DFT results

transition-state theory on PBEsol run on a single Cu adatom at a B step (with a triangular microfacet), with Ru in every second site of its edge, of Cu(111) (remark: the same calculation in r2SCAN+rVV10 missed its lab check on barriers; the added element's arrangement is assumed; the prefactor is assumed, and may be tenfold off) finished: exchange rate per path for step descent at 25 °C = 7.1e+10 s⁻¹
transition-state theory on r2SCAN+rVV10 run on single Ir adatom at a B-type step on Ir(111) with In in every other edge site (remark: this method missed its lab check on barriers; the adatom is metastable, as it's lower once it enters or rearranges the surface; the added element's arrangement is assumed; the prefactor is assumed, and may be tenfold off) finished: exchange rate per path for step descent at 25 °C = 5.4e+06 s⁻¹, exchange rate per path for step descent at 100 °C = 7.1e+07 s⁻¹, exchange rate per path for step descent at 250 °C = 1.4e+09 s⁻¹, exchange rate per path for step descent at 400 °C = 7e+09 s⁻¹
transition-state theory on RPBE with PBEsol's prefactor run on single Rh adatom at a B-type step on Rh(111) with Co in every other edge site (remark: the same calculation in r2SCAN+rVV10 missed its lab check on barriers; the added element's arrangement is assumed; the prefactor is assumed, and may be tenfold off) finished: exchange rate per path for step descent at 25 °C = 3.6e+09 s⁻¹, exchange rate per path for step descent at 100 °C = 1.3e+10 s⁻¹, exchange rate per path for step descent at 250 °C = 5.7e+10 s⁻¹